First-principles data

NbPd3 (101) grown on Te (10-10) by r²SCAN+rVV10 -> shortest distance across 2.73 Å, interface dipole 0.0411 eV
AuZn (100) grown on InP (110) by r²SCAN+rVV10 -> shortest distance across 2.27 Å, interface dipole -0.420 eV
Ag (100) grown on HfSiO4 (110) by r²SCAN+rVV10 -> shortest distance across 2.38 Å, interface dipole 0.0442 eV
WC (10-10) grown on PdF4 (010) by r²SCAN+rVV10 -> shortest distance across 1.37 Å, interface dipole -4.81 eV
P63/mmc Mg(0001) on Pnnm RuAs2(001) by r²SCAN+rVV10 -> shortest distance across 2.60 Å, interface dipole -1.06 eV
I4/mcm CuAl2(101) on P21/c ZrO2(111) by r²SCAN+rVV10 -> shortest distance across 1.76 Å, interface dipole 1.32 eV
Al (110) grown on LuNbO4 (010) by r²SCAN+rVV10 -> shortest distance across 1.83 Å, interface dipole 0.198 eV
P-31c Ti6O(10-10) on Pm-3m LaAlO3(110) by r²SCAN+rVV10 -> shortest distance across 1.99 Å, interface dipole 0.487 eV
Fm-3m NbN(100) on R-3m Bi2Te2Se(0001) by r²SCAN+rVV10 -> shortest distance across 3.04 Å, interface dipole -0.963 eV
TiN (100) grown on BaO (100) by r²SCAN+rVV10 -> shortest distance across 1.95 Å, interface dipole 1.97 eV
I4/mmm TaNi2(001) on C2/m Sc2Si2O7(010) by r²SCAN+rVV10 -> shortest distance across 1.93 Å, interface dipole 1.95 eV
P63/mcm Zr5Ge3(0001) on P63/mmc CaIn2P2(0001) by r²SCAN+rVV10 -> shortest distance across 2.58 Å, interface dipole -1.42 eV